Simulation summary

When AgAlS2(10-11) surface (space group P3m1) is calculated with r2SCAN (remark: may be polar), the surface energy is 0.48 J/m2. When Sc3Mg2Tc(01-11) surface (space group P-3m1) is calculated with r2SCAN+rVV10, the surface energy is 1.33 J/m2. When the (010) surface of Na3Li (space group Immm) is calculated with r2SCAN, the surface energy is 0.26 J/m2. We ran r2SCAN+rVV10 on ScAu2(1 1 2) surface (space group I4/mmm) and found that its surface energy is 1.67 J/m2. When SrMn2F6(2-1-12) surface (space group P-31m) is calculated with r2SCAN+U, the surface energy is 0.52 J/m2. When NbPtSi(2 1 0) surface (space group Pnma) is calculated with r2SCAN, the surface energy is 1.90 J/m2. We ran r2SCAN+D4 on the (11-29) surface of Ag2HfBr6 (space group R-3) and found that its surface energy is 0.19 J/m2. When Gd3CuO6(1 1 0) surface (space group P-1) is calculated with r2SCAN+U, the surface energy is 1.08 J/m2. When half-Heusler ThNiSn(1 0 0) surface (non-spin-polarized) is calculated with r2SCAN, the surface energy is 1.29 J/m2. We ran r2SCAN+rVV10 on Nb2IrTe6(0001) surface (space group P-31m) and found that its surface energy is 0.17 J/m2. We ran r2SCAN on AgCu2SbSe4(1 0 2) surface (space group I-42m) and found that its surface energy is 0.30 J/m2. When TiNi27Si26(2 1 0) surface (space group Pm-3m) (non-spin-polarized) is calculated with r2SCAN (remark: perhaps lowered by a distortion), the surface energy is 0.81 J/m2. When Ni2Si3(10-13) surface (space group P6_3/mmc) (non-spin-polarized) is calculated with r2SCAN, the surface energy is 1.60 J/m2. We ran r2SCAN on Ga8O5(BO4)(BO3)3(1 0 0) surface (space group Cm) (remark: may be polar) and found that its surface energy is 0.92 J/m2. When L12 ScGa3(2 1 1) surface (space group Pm-3m) is calculated with r2SCAN, the surface energy is 1.05 J/m2. When La12Y11AlO24(O2)12(0 0 1) surface (space group Cm) is calculated with r2SCAN, the surface energy is 0.75 J/m2.